DFT results

bismuth(III) oxide (Bi2O3) (P2/c) / HSE06 / calculated band gap 3.2 eV [measured: Bi2O3 (phase not stated): band gap 2.8 eV (n-type)]
K8H3O (R-3m) / r2SCAN+rVV10 / density 1.33 g/cm³ / energy above competing phases 61 meV/atom / cohesive energy 1.85 eV/atom / states at Fermi level 0.19 per eV per atom
K3Cu2Au12 (Cmmm) / r2SCAN / bulk modulus 77 GPa
LiSbO3 (R-3) / r2SCAN+rVV10 / density 5.27 g/cm³ / energy above competing phases 32 meV/atom / cohesive energy 4.44 eV/atom
scandium carbodiimide (Sc2(CN2)3) (P63/mcm) / r2SCAN / density 2.29 g/cm³ / energy above competing phases 29 meV/atom / cohesive energy 6.26 eV/atom
RaSnO3 (P63/mmc) / r2SCAN / shear modulus 80 GPa / Young's modulus 201 GPa
Mg2MnTiN4 (P2/m) / PBEsol / density 4.63 g/cm³ / energy above competing phases 22 meV/atom
MnTiN2 (Pna21), (010) surface, slab: large / the study of adsorption in HSE06 (starting from r2SCAN's structures) / adsorption energy of H by HSE06 -0.77 eV
Cs2Zn5Te6 (P-4m2) / r2SCAN+rVV10 / bulk modulus 35 GPa
Sc3ZrO6(100) surface (P21/m) / r2SCAN / surface energy 1.5 J/m²
MgTi5O10 (P21/m) / r2SCAN (remark: the magnetic order is undecided) / net moment 0.1 μB per atom
MgGeSeCl2 (P3m1) / r2SCAN / shear modulus 10 GPa / Young's modulus 24 GPa